beta-SiC, Co-for-Si substitution (CoSi), 3C polytype, charge 0, spin 1/2, about Cs symmetry, nucleus: Co with 4 C at 1.93 to 1.94 Å, part of the defect and with the most spin by HSE06 (remark: transition-metal guests' couplings missed their lab check; the orbital term is left out, and may be large) → principal ⁵⁹Co hyperfine value (smallest in size) -168 MHz, principal ⁵⁹Co hyperfine value (middle in size) 184 MHz, principal ⁵⁹Co hyperfine value (largest in size) -205 MHz, core-polarization part of the isotropic ⁵⁹Co hyperfine coupling -347 MHz